Computed values

[rev-vdW-DF2] MoWSeTeS2 (space group P3m1): energy of mixing from WMoSeTe3 and WMoSeS3 in the P3m1 structure = 16.42 meV/atom
[PBE] MoWSeTe2S (space group P3m1) (remark: doubtful: it includes the strain energy of another functional's geometry): energy of mixing from WMoSeTe3 and WMoSeS3 in the P3m1 structure = 37.84 meV/atom